Compound & System & Method & Bond order (Wiberg) of the Ge–O linkage to the departing fragment & IAO atomic charge at the Ge centre [e] & IAO charge on the leaving O [e] \\
\hline
fourth intermediate in the aqueous cleavage of the Ge-O bond of Ge(OH)F2-OSiH3 (a cluster model of SiGe's oxide) by H2O2 (keeping its O-O bond) & 3 further explicit waters, etchant at 1 mol/L, associative path; at this point: adduct & ωB97M-V/SMD//B3LYP-D4 & 0.34 & 1.77 & -0.82 \\
second intermediate in the aqueous cleavage of the Ge-O bond of GeF3-OSiH3 (a cluster model of SiGe's oxide) by acid hydrolysis with H3O⁺ & 3 further explicit waters, etchant at 1 mol/L, associative path; at this point: adduct & ωB97M-V/SMD//B3LYP-D4 & 0.59 & 1.84 & -0.94 \\
TS2 (Ge–O bond cleavage, SiGe model cluster GeH(SiH$_{3}$)$_{2}$-OH, aqueous F⁻ etchant) & 3 further explicit waters, etchant at 1 mol/L, associative path; at this point: Ge-O breaks and 2 H transfers & ωB97M-V/SMD//B3LYP-D4 & 0.15 & 0.53 & -0.76 \\
second transition state in the aqueous cleavage of the Ge-O bond of Ge(OH)3-OSiH3 (a cluster model of SiGe's oxide) by oxalic acid & 3 further explicit waters, etchant at 1 mol/L, associative path; at this point: H transfer & ωB97M-V/SMD//B3LYP-D4 & 0.64 & 1.73 & -1.01 \\
fifth intermediate in the aqueous cleavage of the Ge-O bond of Ge(OH)3-OGe(OH)3 (a cluster model of GeO2) by oxalic acid & 3 further explicit waters, etchant at 1 mol/L, associative path; at this point: adduct & ωB97M-V/SMD//B3LYP-D4 & 0.33 & 1.70 & -0.79 \\